DFT results

PBEsol run on TiSb2 (I4/mcm, no. 140) finished: direction-averaged Drude plasma frequency = 1.609 eV, ħω_p,ab = 1.513 eV, c-axis unscreened plasma energy = 1.785 eV, product of resistivity and electron mean free path, averaged over directions = 69.15 10⁻¹⁶ Ω m², in-plane ρ_0 × λ (⊥ c) = 84.43 10⁻¹⁶ Ω m², ρλ figure of merit for c-axis transport = 50.77 10⁻¹⁶ Ω m²
r²SCAN run on NaCl-type ScSb finished: direction-averaged Drude plasma frequency = 2.638 eV, product of resistivity and electron mean free path, averaged over directions = 49.56 10⁻¹⁶ Ω m², Poisson's ratio ν_H in the Hill approximation = 0.257, isotropic aggregate V_P = 4.798 km/s, transverse elastic wave velocity in the polycrystal = 2.744 km/s, Debye temperature Θ_D from the average sound velocity = 308.6 K
PBEsol run on CsCl-type OsHf finished: direction-averaged Drude plasma frequency = 4.513 eV, product of resistivity and electron mean free path, averaged over directions = 22.39 10⁻¹⁶ Ω m², Poisson's ratio ν_H in the Hill approximation = 0.279, isotropic aggregate V_P = 4.705 km/s, transverse elastic wave velocity in the polycrystal = 2.607 km/s, Debye temperature Θ_D from the average sound velocity = 337.8 K
r²SCAN run on PtGe (P6_3mc, no. 186) finished: direction-averaged Drude plasma frequency = 4.983 eV, ħω_p,ab = 4.297 eV, c-axis unscreened plasma energy = 6.128 eV, product of resistivity and electron mean free path, averaged over directions = 15.03 10⁻¹⁶ Ω m², in-plane ρ_0 × λ (⊥ c) = 17.95 10⁻¹⁶ Ω m², ρλ figure of merit for c-axis transport = 11.33 10⁻¹⁶ Ω m²
r²SCAN run on CuLaSi (P6_3/mmc, no. 194) finished: direction-averaged Drude plasma frequency = 2.312 eV, ħω_p,ab = 2.654 eV, c-axis unscreened plasma energy = 1.396 eV, product of resistivity and electron mean free path, averaged over directions = 41.47 10⁻¹⁶ Ω m², in-plane ρ_0 × λ (⊥ c) = 33.44 10⁻¹⁶ Ω m², ρλ figure of merit for c-axis transport = 79.72 10⁻¹⁶ Ω m²
r²SCAN run on rutile-type OsO2 finished: direction-averaged Drude plasma frequency = 3.431 eV, ħω_p,ab = 3.562 eV, c-axis unscreened plasma energy = 3.155 eV, product of resistivity and electron mean free path, averaged over directions = 16.80 10⁻¹⁶ Ω m², in-plane ρ_0 × λ (⊥ c) = 15.54 10⁻¹⁶ Ω m², ρλ figure of merit for c-axis transport = 20.06 10⁻¹⁶ Ω m²
r2SCAN+rVV10 run on Ni2C (I4/mcm, no. 140) finished: direction-averaged Drude plasma frequency = 2.968 eV, ħω_p,ab = 3.345 eV, c-axis unscreened plasma energy = 2.012 eV, product of resistivity and electron mean free path, averaged over directions = 21.46 10⁻¹⁶ Ω m², in-plane ρ_0 × λ (⊥ c) = 16.96 10⁻¹⁶ Ω m², ρλ figure of merit for c-axis transport = 45.69 10⁻¹⁶ Ω m²
PBE run on rock-salt ScAs (Fm-3m, no. 225) finished: direction-averaged Drude plasma frequency = 2.885 eV, product of resistivity and electron mean free path, averaged over directions = 42.02 10⁻¹⁶ Ω m², Poisson's ratio ν_H in the Hill approximation = 0.241, isotropic aggregate V_P = 5.721 km/s, transverse elastic wave velocity in the polycrystal = 3.342 km/s, Debye temperature Θ_D from the average sound velocity = 402.2 K
PBEsol run on PtTe (P63/mmc) finished: direction-averaged Drude plasma frequency = 7.202 eV, ħω_p,ab = 6.479 eV, c-axis unscreened plasma energy = 8.463 eV, product of resistivity and electron mean free path, averaged over directions = 8.246 10⁻¹⁶ Ω m², in-plane ρ_0 × λ (⊥ c) = 10.56 10⁻¹⁶ Ω m², ρλ figure of merit for c-axis transport = 5.730 10⁻¹⁶ Ω m²
r²SCAN run on A7 Sb, biaxially strained by -2% in the (10-10) plane finished: direction-averaged Drude plasma frequency = 2.358 eV, strain energy = 4.494 meV atom⁻¹, direction-averaged in-plane stress σ_ip (positive for tension) = -1.145 GPa
PBEsol run on PtCu3 (Pm-3m), at 3 GPa finished: direction-averaged Drude plasma frequency = 6.674 eV, product of resistivity and electron mean free path, averaged over directions = 8.501 10⁻¹⁶ Ω m²
PBEsol run on PtCoO2 (R-3m) finished: direction-averaged Drude plasma frequency = 4.646 eV, ħω_p,ab = 5.690 eV, c-axis unscreened plasma energy = 0.090 eV, product of resistivity and electron mean free path, averaged over directions = 21.88 10⁻¹⁶ Ω m², in-plane ρ_0 × λ (⊥ c) = 14.59 10⁻¹⁶ Ω m², ρλ figure of merit for c-axis transport = 51640 10⁻¹⁶ Ω m²
r²SCAN run on D022 Pd3Nb (I4/mmm, no. 139) (remark: doubtful: the differences between the cells may be largely numerical noise or rounding) finished: direction-averaged Drude plasma frequency = 4.544 eV, product of resistivity and electron mean free path, averaged over directions = 13.31 10⁻¹⁶ Ω m²
r²SCAN run on In3La (Pm-3m, no. 221) finished: direction-averaged Drude plasma frequency = 5.932 eV, product of resistivity and electron mean free path, averaged over directions = 12.01 10⁻¹⁶ Ω m²
r²SCAN run on Al3N2P (P3m1, no. 156) (remark: doubtful) finished: direction-averaged Drude plasma frequency = 1.680 eV, ħω_p,ab = 1.808 eV, ρλ figure of merit for c-axis transport = 119.9 10⁻¹⁶ Ω m²
PBEsol run on Zr2HfC3 (I4/mmm, no. 139), lattice fixed to that of HfTa2C3 (remark: doubtful) finished: direction-averaged Drude plasma frequency = 3.406 eV, ħω_p,ab = 3.408 eV
PBEsol run on TiAl3-type Ga3Ta (remark: doubtful) finished: direction-averaged Drude plasma frequency = 2.603 eV, ħω_p,ab = 2.582 eV, c-axis unscreened plasma energy = 2.644 eV
PBEsol run on D022 Al3Nb (remark: doubtful) finished: direction-averaged Drude plasma frequency = 1.640 eV, ħω_p,ab = 1.585 eV, c-axis unscreened plasma energy = 1.745 eV, ρλ figure of merit for c-axis transport = 65.52 10⁻¹⁶ Ω m²
RPBE run on NbHfC2 (P4/mmm, no. 123), SL with (m, n) = (1, 1) finished: direction-averaged Drude plasma frequency = 5.948 eV, ħω_p,ab = 5.700 eV, c-axis unscreened plasma energy = 6.416 eV, product of resistivity and electron mean free path, averaged over directions = 10.28 10⁻¹⁶ Ω m², in-plane ρ_0 × λ (⊥ c) = 11.02 10⁻¹⁶ Ω m², ρλ figure of merit for c-axis transport = 9.059 10⁻¹⁶ Ω m²
r²SCAN run on AlB2-type TiB2 (remark: doubtful) finished: direction-averaged Drude plasma frequency = 3.659 eV, ħω_p,ab = 3.738 eV, c-axis unscreened plasma energy = 3.495 eV, ρλ figure of merit for c-axis transport = 28.07 10⁻¹⁶ Ω m²
r²SCAN run on NbWMo2 (Fm-3m) finished: direction-averaged Drude plasma frequency = 7.590 eV, product of resistivity and electron mean free path, averaged over directions = 7.504 10⁻¹⁶ Ω m², Poisson's ratio ν_H in the Hill approximation = 0.305, isotropic aggregate V_P = 5.896 km/s, transverse elastic wave velocity in the polycrystal = 3.125 km/s, Debye temperature Θ_D from the average sound velocity = 411.2 K
r²SCAN run on CuNb (P6_3/mmc, no. 194) finished: direction-averaged Drude plasma frequency = 2.819 eV, ħω_p,ab = 2.867 eV, c-axis unscreened plasma energy = 2.722 eV, product of resistivity and electron mean free path, averaged over directions = 25.64 10⁻¹⁶ Ω m², in-plane ρ_0 × λ (⊥ c) = 25.13 10⁻¹⁶ Ω m², ρλ figure of merit for c-axis transport = 26.72 10⁻¹⁶ Ω m²
optB86b-vdW run on B2 IrAl (Pm-3m), -0.5% biaxial strain in the (001) plane finished: direction-averaged Drude plasma frequency = 4.334 eV, ħω_p,ab = 4.259 eV, c-axis unscreened plasma energy = 4.480 eV, product of resistivity and electron mean free path, averaged over directions = 23.45 10⁻¹⁶ Ω m², in-plane ρ_0 × λ (⊥ c) = 25.52 10⁻¹⁶ Ω m², ρλ figure of merit for c-axis transport = 20.18 10⁻¹⁶ Ω m²
PBEsol run on C15 Ir2La finished: direction-averaged Drude plasma frequency = 2.458 eV, product of resistivity and electron mean free path, averaged over directions = 31.58 10⁻¹⁶ Ω m²